DFT results

V3SeI3Br4 (P1) | r2SCAN+U+rVV10 | CBM effective mass: 5.00 m0
LiTlNbF6 (P-31c) | r2SCAN | CBM effective mass: 29.00 m0
C4H16As2N2O8 (P21/c) | r2SCAN+rVV10 | CBM effective mass: 0.75 m0
LuCuO2 (P63/mmc) | r2SCAN | CBM effective mass: 0.71 m0
C2H8Hg3NSb3Se8 (Aem2) | r2SCAN+rVV10 | CBM effective mass: 0.93 m0
KMgNiAtO6 (P312) | r2SCAN+U | CBM effective mass: 1.10 m0
Tl2Sc2ZrSe6 (C2/m) | r2SCAN+rVV10 | CBM effective mass: 0.88 m0
Ca2ZnMnO5 (Cmc21) | r2SCAN+U | CBM effective mass: 1.20 m0
TlScCl4 (P2/c) | r2SCAN+rVV10 | CBM effective mass: 4.30 m0
Rb2TlRhF6 (Fm-3m) | r2SCAN | CBM effective mass: 1.30 m0
Cs2ThS3 (C2/m) | r2SCAN+rVV10 | CBM effective mass: 1.00 m0
Tl2PbCr2O8 (R-3m) | r2SCAN | CBM effective mass: 1.80 m0
Mg7SCl12 (R-3) | r2SCAN | CBM effective mass: 0.39 m0
CaCo2Si4O12 (C2) | r2SCAN+U | CBM effective mass: 18.00 m0
MgCuH3 (Ama2) | r2SCAN | CBM effective mass: 0.41 m0
Gd2W2O9 (Cmcm) | r2SCAN | CBM effective mass: 1.40 m0